Calculated properties

Calculations on PtNiGeSi(010) (space group No. 26) (film thickness 17.7 Å) with DFT-PBEsol yield a surface energy of 1.97 J/m^2.
Calculations on CsCl-type caesium hydride(110) (space group No. 221) (film thickness 21.8 Å) with DFT-PBEsol (remark: doubtful: it includes the strain energy of another functional's geometry) yield a surface energy of 0.19 J/m^2.
Calculations on a (110)-oriented slab of aluminium nitride (AlN) (~11 Å thick) with DFT-PBEsol yield a theoretical bandgap energy of 2.58 eV.
Calculations on Sn2PtSSe5 (space group No. 8) with DFT-PBE yield a theoretical bandgap energy of 0.93 eV.